Computed values

compound & space group & theory & result \\
\hline
AuGeSb2 & I-42d & r2SCAN+rVV10 & ε$_1$ at 633 nm 2.0; imaginary relative permittivity (2nk) at 633 nm 13 \\
NiAu$_6$Zn & P4/mmm, No. 123 & r2SCAN & volume-normalised absorption cross-section of a small spherical particle in water over 400–700 nm 24 μm²/μm³; volume-normalised absorption cross-section of a small spherical particle in water over 700–1350 nm 3.5 μm²/μm³ \\
FrRb$_2$Sb & Fm$\bar{3}$m, No. 225 & r2SCAN + spin-orbit coupling & magnitude of the valence-band spin splitting 0.00 meV; valence-band linear Rashba/Dresselhaus spin-splitting coefficient 0.00 eV Å; energy separation of the spin-split conduction bands 0.00 meV; conduction band spin splitting parameter α$_c$ 0.00 eV Å \\
C$_{17}$H$_{10}$ClN$_3$O$_2$ & P$\bar{1}$, No. 2 & r2SCAN+rVV10 & volume 9.8 Å3/atom \\
Li$_4$ZnNpO$_6$ & C2, No. 5 & HSE06 & computed direct gap E$_g$^dir 4.00 eV \\
La$_3$Co$_3$Sn & P6$_3$/m, No. 176 & r2SCAN & magnitude of the Co quadrupole coupling constant 44.1 MHz; highest pure quadrupole resonance frequency of cobalt 9.45 MHz; Sn-site V$_{zz}$ 18.9 ×10²¹ V/m²; asymmetry parameter of the electric field gradient at Sn 0.04 \\
Ga$_2$SeS$_2$ & I4$_1$md, No. 109 & HSE06 & computed direct gap E$_g$^dir 3.51 eV; computed band gap in the presence of spin-orbit coupling 3.46 eV \\
Mg3BiSb & P3m1 & r2SCAN+rVV10 & electron effective mass m* 0.20 m_e \\
CuAu$_5$Al$_4$ & Immm, No. 71 & r2SCAN & absorptive part of the interband relative permittivity at 3 eV 11; absorptive part of the interband relative permittivity at 5 eV 4.7 \\
Bi$_2$Cu$_2$ZrO$_4$S$_2$ & I4/mmm, No. 139 & r2SCAN & K/μ 2.26; P-wave velocity V$_P$ 4.94 km s⁻¹; v$_t$ 2.60 km s⁻¹; mean sound velocity v$_m$ 2.91 km s⁻¹; Θ$_D$ 355 K; theoretical minimum κ$_L$ 0.95 W/mK \\
pyrite-type CoPS & - & r2SCAN & K/μ 1.14; P-wave velocity V$_P$ 8.19 km s⁻¹; v$_t$ 5.21 km s⁻¹; mean sound velocity v$_m$ 5.73 km s⁻¹; Θ$_D$ 723 K; theoretical minimum κ$_L$ 1.9 W/mK \\
Dy(NO3)3 & P21/c & r2SCAN+rVV10 & K$_0$ 28 GPa \\
CaPd$_4$Sb$_2$ & P4$_2$/mnm, No. 136 & r2SCAN & Ca 3d partial density of states at the Fermi level per eV per Ca atom 0.41; Pd 4d partial density of states at the Fermi level per eV per Pd atom 0.36; Sb 5s partial density of states at the Fermi level per eV per Sb atom 0.035; Sb 5p partial density of states at the Fermi level per eV per Sb atom 0.66 \\
AgBiNpS$_4$ & Imma, No. 74 & HSE06 & computed direct gap E$_g$^dir 1.71 eV \\
Ba$_2$RhAg & R3m, No. 160 & r2SCAN+rVV10 & Ba 5d partial density of states at the Fermi level per eV per Ba atom 0.20; Rh 4d partial density of states at the Fermi level per eV per Rh atom 0.27; Ag 4d partial density of states at the Fermi level per eV per Ag atom 0.050 \\
BaCu$_2$GeSeS$_3$ & P1, No. 1 & r2SCAN & m$_e$* at 8° from [10$\bar{1}$] 0.37 m_e; m$_e$* at 8° from b 0.44 m_e; m$_e$* at 11° from [1$\bar{1}$1] 0.66 m_e \\
PdInSn & Fmmm, No. 69 & r2SCAN & avg. Bader charge (Pd) -0.69 e; avg. Bader charge (In) 0.37 e; avg. Bader charge (Sn) 0.32 e \\
SrReO$_2$N & Pmma, No. 51 & r2SCAN & Fermi-level density of states g(E$_F$) in the presence of SOC 0.25 per eV per atom \\
Sr$_2$Ni$_4$InSb$_3$ & P$\bar{4}$m2, No. 115 & r2SCAN & ε$_1$ at 633 nm -3.3; imaginary relative permittivity (2nk) at 633 nm 11 \\
GeIrSe$_4$ & C2/m, No. 12 & r2SCAN+rVV10 & absorptive part of the interband relative permittivity at 0.5 eV 22; absorptive part of the interband relative permittivity at 0.75 eV 13; absorptive part of the interband relative permittivity at 1 eV 9.5; absorptive part of the interband relative permittivity at 1.25 eV 4.4; absorptive part of the interband relative permittivity at 1.5 eV 2.1; absorptive part of the interband relative permittivity at 2 eV 7.5 \\
TaNbW & Fmm2, No. 42 & r2SCAN & density of states at the Fermi energy 0.93 per eV per atom \\
Hf2Al & I4/mcm & r2SCAN & bulk resistivity times mean free path along the axis where the product is largest 19.5 ×10⁻¹⁶ Ω m² \\
alpha-Ca$_2$P$_2$O$_7$ & - & r2SCAN & avg. Bader charge (Ca) 1.67 e; avg. Bader charge (P) 3.87 e; avg. Bader charge (O) -1.59 e \\
La$_7$Mg & Fm$\bar{3}$m, No. 225 & r2SCAN & ε$_1$ at 633 nm -19; imaginary relative permittivity (2nk) at 633 nm 21 \\